First-principles data

compound; space group; case; functional; remark; result
monoclinic O2Zr; P21/c; native oxygen interstitial, charge +1, spin 1/2, about C1 symmetry, nucleus: Zr with 7 O at 2.07 to 2.27 Å, 3.25 Å from the atom with the most spin; r²SCAN on HSE06 geometries; this charge is never the stable one; "quadrupolar coupling constant of ⁹¹Zr -14.3 MHz; spin density integrated over the atom's Voronoi cell -0.002 electrons"
fragmentation of gaseous RhCl(OH) into RhCl and OH⁻ upon electron capture; -; -; ωB97M-V//ωB97X-D3(BJ); not checked against measurements; minimum energy thermochemically required for the reaction at 0 K 1.21 eV
amorphous In-Ga-Zn oxide (In:Ga:Zn = 2:1:1); -; O atom (bonded to 3 In and 1 Zn at 2.05 to 2.23 Å), defect-free, quenched sample 7; r²SCAN with semicore states; "such values missed their lab check; a learned potential made the glass"; oxygen-17 quadrupolar coupling C_Q 2.99 MHz
8-cation-layer α-Ga2O3(01-12) slab (corundum, R-3c) in vacuum; -; indexed on a 5.0 × 5.0 × 13.4 Å cell, with 1 HF taken up on each face per 27 Å² cell; r²SCAN+rVV10; not checked against measurements; "average cation Bader charge in cation layer 1 from the surface (averaged over both surfaces) 1.98 e; average cation Bader charge in cation layer 2 from the surface (averaged over both surfaces) 1.96 e; average cation Bader charge in cation layer 3 from the surface (averaged over both surfaces) 1.98 e; average cation Bader charge in cation layer 4 from the surface (averaged over both surfaces) 1.98 e"
(100)-oriented Si0.5Ge0.5 (2×1 reconstruction, starting termination of one H per dimer atom, subsequent HCl uptake of 1.6 nm⁻²); -; recoil ejection of Cl from the surface, kick along the outward normal to the Cl atom, which has 1 Cl-Si bond to the surface and is outermost, 1.22 nm² cell at 0 K; r²SCAN; Bader's method divides the host's own bonds unreliably; average QTAIM charge of the Si atoms directly bonded to it before the impulse 0.94 e
Si(100)-(2×1):F with one F on each dimer atom; -; "etch step (*Ge)2(*GeF)SiF + HF(g) → (*Ge)2SiF2 + *GeHF (HF breaking the Si-Ge dimer bond; Ge in place of three of the site's Si neighbours), 1.18 nm² cell"; transition-state theory on ωB97M-V//r²SCAN+rVV10; r2SCAN+rVV10 missed its lab check on barriers; "log10 of the reaction rate per free site (s⁻¹) from the gas at 1 Torr and 25 °C -13.9; log10 of the reaction rate per free site (s⁻¹) from the gas at 1 Torr and 250 °C -6.6; log10 of the reaction rate per free site (s⁻¹) from the gas at 1 Torr and 600 °C -2.6; log10 of the rate coefficient in s⁻¹ for crossing the activation barrier from the adsorbed state, 25 °C -10.7; log10 of the rate coefficient in s⁻¹ for crossing the activation barrier from the adsorbed state, 250 °C -0.6; log10 of the rate coefficient in s⁻¹ for crossing the activation barrier from the adsorbed state, 600 °C 4.9"
SiMe3Cl adsorbed on bare GaN(10-10); -; coverage 1.01 per nm², intact; r²SCAN+rVV10; "not checked against measurements; at best metastable, as a reacted form is lower in r2SCAN+rVV10"; adsorption energy E_ads (negative = exothermic) -0.91 eV
GaInO4Zn; P2/m; vacancy–tin defect pair (V_Zn–Sn_Ga), Ga and Zn ordered in rows, charge -1, atom: O with 2 Ga at 1.83 to 1.84 Å and 1 Zn at 2.12 Å, 2.1 Å from the defect; r²SCAN ΔSCF; such values missed their lab check; "O 1s binding energy shift with respect to the corresponding site in the pristine bulk -1.13 eV; O 1s binding energy minus its site-averaged value in the defect-free lattice -0.86 eV; initial-state contribution to the O 1s core-level shift relative to the same site in the perfect crystal -1.20 eV; final-state term of the O 1s CLS (referenced to the equivalent site in the defect-free bulk) 0.07 eV"
amorphous In-Zn-O with In:Zn = 1:1; -; "Zn atom (bonded to 4 O; 3.14 Å from the defect) at an O vacancy (charge +2; the missing O was bonded to 2 In and 2 Zn; nearest metals Zn at 2.1 Å, In at 2.3 Å, In at 2.5 Å, Zn at 3.0 Å and Zn at 3.1 Å)"; r²SCAN; "not checked against measurements; a learned potential made the glass; without the cell's charged background, about 0.2 eV higher per unit of positive charge; with the core hole its sign may differ"; "initial-state Zn 1s core-level binding energy shift relative to the Zn average in the defect-free film 0.21 eV; Zn 1s binding energy shift in the initial-state approximation, relative to the same atom without the defect 0.12 eV"
amorphous In-Ga-O with In:Ga = 1:1; -; "O atom (bonded to 4 In; 2.85 Å from the defect) at interstitial H (charge +1; as a hydroxyl; nearest metals In at 2.6 Å, In at 2.7 Å, In at 2.7 Å, In at 3.0 Å and Ga at 3.0 Å)"; r²SCAN; "not checked against measurements; a learned potential made the glass; includes a lasting rearrangement of the glass; without the cell's charged background, about 0.2 eV higher per unit of positive charge; with the core hole its sign may differ"; "initial-state O 1s core-level binding energy shift relative to the O average in the defect-free film 0.11 eV; O 1s binding energy shift in the initial-state approximation, relative to the same atom without the defect -0.06 eV"
amorphous Ga-Zn-O with Ga:Zn = 1:5; -; "Zn atom (bonded to 3 O and 1 H; to 4 O without the defect; 1.74 Å from the defect) at an O vacancy holding one H (charge +1; as H on metal; the missing O was bonded to 1 Ga and 3 Zn; nearest metals Zn at 1.5 Å, Zn at 2.1 Å, Zn at 2.1 Å, Ga at 2.4 Å and Zn at 3.4 Å)"; r²SCAN; "such values missed their lab check; a learned potential made the glass"; "⁶⁷Zn quadrupolar coupling constant C_Q 16.3 MHz; asymmetry parameter η of the electric field gradient tensor 0.19"
amorphous In-Ga-O with In:Ga = 3:1; -; "O atom (of a hydroxyl; neighbours In at 2.13 Å (which has 6 O), Ga at 2.20 Å (5 O), In at 2.25 Å (5 O); H at 0.972 Å; 0.97 Å from the defect) at interstitial H (charge +1; as a hydroxyl; nearest metals In at 2.8 Å, Ga at 2.9 Å, In at 2.9 Å, In at 3.1 Å and In at 3.1 Å), 1 eV broadening, energy scale calibrated to ZnO's measured peak"; LAK with a full core hole on r²SCAN geometries; "such values missed their lab check; a learned potential made the glass; includes a lasting rearrangement of the glass"; "O K-edge absorption threshold (taken at a cross-section of 0.25 Mb) 533.82 eV; O K-edge XAS centroid (528–548 eV) 539.13 eV; oxygen K-edge absorption peak energy (1st of 3 peaks) 536.1 eV; energy position of oxygen K-edge XANES peak 2 of 3 538.8 eV; O K-edge XANES peak position (peak 3 of 3) 541.8 eV"